{"compound": "BaCaMgAu2", "space_group": "I-4m2", "system": "Cd substituting for Mg, 1 in 5", "method": "AM05", "remark": "doubtful: it includes the strain energy of another functional's geometry", "substitution energy E_sub [eV]": -0.11}
{"compound": "trigonal Ga5InPSb5", "space_group": "P3m1", "system": "Si at the Ga position (site 1 of 5), 1 out of 20", "method": "SG4", "remark": "doubtful: it includes the strain energy of another functional's geometry", "substitution energy E_sub [eV]": 0.99}
{"compound": "Ti4MoC4N", "space_group": "R-3m", "system": "W substituting for Mo, 1 in 4", "method": "DFT-PBEsol", "substitution energy E_sub [eV]": -0.03}
{"compound": "A15 AuTa3", "system": "Co at the Au position, 1 out of 8", "method": "r²SCAN+rVV10", "remark": "doubtful: it includes the strain energy of another functional's geometry", "substitution energy E_sub [eV]": 0.08}